Simulation summary

When TlInCl6 (C2) is calculated with DFT (LDA), the electron effective mass is 0.70 m_e.

When the point defect Zn_Cd (site 3 of 3) in PbCdS2 (P1) (site fraction 1/6) is calculated with DFT-HSE06, the computed widest gap near the Fermi level is 1.575 eV and the computed gap between filled and empty levels is 1.575 eV.

When the (11-20) facet of MgZn3Te4 (P3m1) (d_slab = 6.5 Å) is calculated with r²SCAN+rVV10 (remark: doubtful: it includes the strain energy of another functional's geometry), the surface energy is 0.40 J/m2.

When the point defect V_Ta^{×} (11-fold site) in Ta5Ni4P4 (P-1) (26 atoms/cell) is calculated with HISS, the density of states within about 0.4 eV of the Fermi level is 0.311 states/eV per atom.